According to DFT-r2SCAN, K₂NH₂Br (Cmm2) has a net magnetic moment of 0.0 μB/atom. At the DFT-HSE06 level, TlRb₂SbSe₃ (P2₁3) shows a calculated least direct gap of 2.48 eV. According to r2SCAN+rVV10, NbLi₃O₄ (P1̄) has a density of 3.47 g/cm³ and a cohesive energy of 5.51 eV/atom. According to DFT-r2SCAN, LuCs₃Ge₃O₉ (Cmcm) has a net magnetic moment of 0.0 μB/atom. According to DFT-r2SCAN, CsGeAs₃O₆ (R3) has a formation energy of -1.4 eV/atom. At the DFT-HSE06 level, In₂Ge₂O₇ (Fd3̄m) shows a net magnetic moment of 0.0 μB/atom. According to r2SCAN+D4, Cd₇Se₆Br₂ (P4̄m2) has a mean electron effective mass of 0.16 m_e. According to DFT-PBEsol, LuNiZnIn4 (P4/mmm) has a phonon-limited resistivity at 300 K of 12 μΩ cm.